Computed values

## a-InGaZnO₄, O atom (bonded to 3 In, 1 Ga and 1 Zn; to 3 In and 1 Ga without the defect; 3.95 Å from the defect) at interstitial H (charge -1; as H on metal; nearest metals In at 1.9 Å, In at 2.0 Å, Zn at 3.3 Å, Zn at 3.3 Å and Ga at 3.3 Å)
LAK on r²SCAN geometries results
remark: such values missed their lab check; a learned potential made the glass; usually not the lowest form at this charge
C_Q (e²qQ/h) of ¹⁷O: -3.15 MHz